DFT results

Ir-site S at the [1-10] symmetric tilt Σ3 (111) grain boundary in CsCl-type IrAl (A = 0.62 nm² per solute) was studied in PBEsol (remark: not checked against measurements; the solute relaxes over 1 Å off that site), where its min E_seg vs. substitutional solute in bulk IrAl (E_seg < 0: segregation favored) equals -2.24 eV.